First-principles data

1. reaction Rh(acac)(cod)* → Rh(cyclo[CCH2CH2CHCHCH2CH2CH])(acac)* + H* on Rh(211) precovered with 7.9 O per nm², 1.78 nm² cell, acac: acetylacetonate, cod: 1,5-cyclooctadiene: rev-vdW-DF2 (remark: this method missed its lab check on clean surfaces' barriers; the surface itself rearranges) activation energy (Ea) relative to the adsorbed reactant state 1.03 eV
2. the reaction Al(N(CH3)2)3I* → Al(N(CH3)2)3* + I* on Al/Cu-terminated η2-CuAl(001) (axes b < c < a): RPBE//rev-vdW-DF2 activation energy (Ea) relative to the adsorbed reactant state 0.59 eV
3. reaction Ir(cod)(Cp)* → Ir(cyclo[CCH2CH2CHCHCH2CH2CH])(Cp)* + H* on Ir(111) precovered with 5.6 NH per nm², 1.61 nm² cell, cod: 1,5-cyclooctadiene: r2SCAN+rVV10//rev-vdW-DF2 (remark: the same calculation in rev-vdW-DF2 missed its lab check on clean surfaces' barriers; the layer has a lower arrangement that the search missed; the layer rearranges into a higher form than its reference, and a lower one may exist; the search may have missed a lower arrangement of the layer) activation energy (Ea) relative to the adsorbed reactant state 1.22 eV, transition-state energy relative to the gas-phase reactant -0.05 eV
4. the reaction NH3* → NH2* + H* on Ru(0001) precovered with 6.9 CH3 per nm², 1.02 nm² cell: optB88-vdW//rev-vdW-DF2 (remark: the same calculation in rev-vdW-DF2 missed its lab check on clean surfaces' barriers) activation energy (Ea) relative to the adsorbed reactant state 1.21 eV, Ea,rev (from separately adsorbed products) 0.94 eV, transition-state energy relative to the gas-phase reactant 0.35 eV, ΔETS relative to the clean surface (gas-phase reference for both) 0.25 eV